Computed values

- RbBrF2 (space group R-3m, no. 166), (11-20) surface, 6.8 Å thick film: GW (G0W0@PBE) (remark: doubtful) computed minimum direct energy gap 7.851 eV